First-principles data

| Formula | Symmetry | Method | Remark | Formation energy [eV/atom] |
|---|---|---|---|---|
| Ba3BSbO3 | P6_3/mmc | DFT (LDA) | doubtful: it includes the strain energy of another functional's geometry | -2.54 |
| ScAl2Si2 | P-3m1 | DFT-r2SCAN | - | -0.33 |
| La2NbAsO8 | I-4m2 | MS-PBEl | - | -2.75 |
| CsMgZn3Sb3 | Pmm2 | DFT-PBEsol | - | -0.22 |
| YSbO2S | P3m1 | DFT-PBEsol | - | -2.06 |
| TaNiAl | Imma | r2SCAN+rVV10 | - | -0.48 |
| MgHf2Ti | P4/mmm | r2SCAN+SOC | - | 0.05 |
| LiScO2 | I-42d | r2SCAN+D3(BJ) | - | -3.08 |
| Co3InN | Pm-3m | DFT-r2SCAN | doubtful | -0.02 |
| CuYTe2 | R3m | HSE06+D3(BJ) | - | -0.76 |
| MgCdSSe | P4/mmm | WC | - | -0.98 |
| Ga2AlAs3 | P-3m1 | DFT-HSE06 | doubtful: it includes the strain energy of another functional's geometry | -0.10 |
| PdNi2Al | P4/mmm | WC | doubtful: it includes the strain energy of another functional's geometry | -0.47 |
| CdAlAsSe | R3m | DFT-r2SCAN | - | -0.68 |
| Y2LuAuZn2 | P-3m1 | DFT-r2SCAN | - | -0.58 |
| Ge2SSe | R-3m | AM05 | - | -0.26 |
| Al3PAsSb | C222 | PET-OMat-S (machine-learned potential) | - | -0.37 |
| Lu2TaNbO8 | P2 | DFT-PBEsol | - | -3.25 |
| ScSb2S4Br | C2/m | DFT-HSE06 | - | -0.93 |
| LaScSe2 | P4/mmm | r2SCAN+rVV10 | - | -1.91 |
| Na4Au2PSb | Amm2 | DFT-r2SCAN | - | -0.55 |
| Hf2Nb2Zn | I4/mmm | DFT-r2SCAN | - | -0.11 |
| double perovskite Ba2ScTaO6 | - | rev-vdW-DF2 | doubtful: it includes the strain energy of another functional's geometry | -3.47 |
| BaAu2SnS2Se2 | C2 | PET-OMAD-S (machine-learned potential) | - | -0.70 |